tetragonal MgTi2Cr [P4/mmm]; HISS; calculated energy band gap: 0.00 eV
tetragonal B2NAs [P-4m2], at 5 GPa; DFT-LDA; calculated energy band gap: 0.00 eV
orthorhombic Cd4SeTe3 [Pmm2]; N12; calculated energy band gap: 0.51 eV
monoclinic Na3Ag2AuF6 [C2/m]; WC; calculated energy band gap: 1.98 eV
tetragonal TaNbWMo [I4/mmm], -0.5% (001) biaxial strain; r²SCAN+SOC; calculated energy band gap: 0.00 eV
rhombohedral GaAlN2 [R-3m], at 6 GPa; r2SCAN meta-GGA; calculated energy band gap: 2.83 eV
trigonal TlGeSbBr6 [P312]; HSE06 hybrid DFT; calculated energy band gap: 2.80 eV
tetragonal Mg3Sc4Ti [P4/mmm]; r2SCAN meta-GGA; calculated energy band gap: 0.00 eV
Ga5P2As2Sb [I-4m2], on the lattice of In5P2As2Sb; r2SCAN meta-GGA; calculated energy band gap: 0.00 eV
monoclinic SrAsH [P21/m], -1.6% (010) biaxial strain; LAK; calculated energy band gap: 1.10 eV
monoclinic HfTiSe2Te2 [Pm], +1% (100) biaxial strain; HISS (remark: doubtful); calculated energy band gap: 0.21 eV
trigonal Al2BP2As [P3m1], +0.5% (0001) biaxial strain; TASK; calculated energy band gap: 1.78 eV
Ba2InO3Br [P4/nmm], -1% biaxial strain in the (001) plane; evGW@r²SCAN; calculated energy band gap: 3.70 eV
Sc5AlN6 [Pmmm]; HSE06 hybrid DFT; calculated energy band gap: 1.16 eV
tetragonal BeAl2Se4 [I-4]; r²SCAN+rVV10; calculated energy band gap: 2.84 eV
trigonal CsKSbH [P3m1]; B1WC; calculated energy band gap: 1.86 eV